- Al12O19Sr (space group P63mc, no. 186): r2SCAN meta-GGA net moment 0.0 μB/atom
- AlHf3N2 (space group P63/mmc, no. 194): the Boltzmann equation for a metal (on r2SCAN's electron-phonon coupling, with PBEsol's spin-orbit correction) mean free path of electrons at 300 K in r2SCAN, with any correction for spin-orbit coupling 5.2 nm, phonon-limited resistivity at 300 K in r2SCAN, with any correction for spin-orbit coupling 54.30 μΩ cm, resistivity at 300 K of a square wire 8 nm wide in r2SCAN, with any correction for spin-orbit coupling 67.2 μΩ cm, Drude lifetime of the electrons at 300 K in r2SCAN, with any correction for spin-orbit coupling 11.9 fs, ratio of the highest to the lowest resistivity by direction 1.41, phonon-limited resistivity at 300 K along the best direction 49.00 μΩ cm
- NbO4V (space group C2/m, no. 12), temperature: 300: Boltzmann equation in the hybrid HSE06 mean width of the phonons, as a share of their frequency, at 300 K by the Boltzmann equation in HSE06 1.65 %, share of the lattice thermal conductivity that is tunnelling between modes at 300 K by the Boltzmann equation in HSE06 4.06 %
- AsCV2 (space group P63/mmc, no. 194), (0001) surface plane: r2SCAN meta-GGA work function 5.5 eV
- Hf2Si (space group I4/mcm, no. 140): DFT (PBEsol) shear modulus 105 GPa, Young's modulus 255 GPa
- Mg2Ga2Se2S3 (space group P-3m1): r2SCAN+rVV10 shear modulus 25 GPa, Young's modulus 62 GPa
- AlCuS4Zn2 (space group I-4, no. 82): r2SCAN+rVV10 bulk modulus 86 GPa
- PtCdBi (space group F-43m), gap: HSE06: r2SCAN+rVV10, with independent particles thickness for an optical density of 3 at 193 nm 54 nm, film's refractive index n at 193 nm 1.10, film's extinction coefficient k at 193 nm 2.08